Simulation summary

| Compound | Symmetry | Method | Formation energy [eV/atom] |
|---|---|---|---|
| LaCoZn | #187 | RPA@r²SCAN | -0.06 |